| crystal | symmetry | case | theory | result |
|---|---|---|---|---|
| IrRh6Pd | P4/mmm, tetragonal | Cu_Pd, 1 out of 4 | HSEsol | average DOS within approximately ±0.4 eV of the Fermi level 0.833 states/eV per atom |
| Cd2Zn3S4Se(100) surface | Imm2, orthorhombic | 7.9 Å thick layer | hybrid DFT (HSE06) | calculated energy gap 2.87 eV |